Simulation summary

S at a Si site of the coincidence interface joining the (110) face of tetragonal MoSi2 to the (0001) face of β-Si3N4 (one solute atom per 0.53 nm², matched at 3:1 surface cells, rotated by 29.9°, Si3N4 strained by 3.1% and 2.8%) was studied in DFT-r2SCAN (remark: not checked against measurements; an idealized interface, with no sites tried inside the Si3N4), where its minimum segregation energy over all sites, relative to a substitutional site in bulk MoSi2 (negative if bound) equals -2.04 eV.
the S_Si substitutional defect at the (114) symmetric [1-10]-tilt grain boundary in C11b MoSi2 (one solute atom per 0.81 nm²) was studied in DFT-r2SCAN (remark: not checked against measurements), where its minimum segregation energy over all sites, relative to a substitutional site in bulk MoSi2 (negative if bound) equals -1.19 eV.
Within DFT-r2SCAN, Ti substituting for Mo at the coincidence interface of tetragonal MoSi2(110) with N-terminated TiN(111) (substituting on the most open Mo site, one solute atom per 0.71 nm², matched at 4:9 surface cells, rotated by 0.1°, TiN strained by 0.9% and 0.6%) (remark: not checked against measurements; an idealized interface, with no sites tried inside the TiN) is found to have a ΔE_seg from a substitutional site in bulk MoSi2 (negative = attractive) of 0.19 eV.
Sb substituting for Si at the coincidence interface of tetragonal MoSi2(110) with Ru(0001) (one solute atom per 1.24 nm², matched at 7:19 surface cells, rotated by 4.2°, Ru strained by 1.6% and 1.3%) was studied in DFT-r2SCAN (remark: not checked against measurements; an idealized interface, with no sites tried inside the Ru), where its minimum segregation energy over all sites, relative to a substitutional site in bulk MoSi2 (negative if bound) equals -0.49 eV.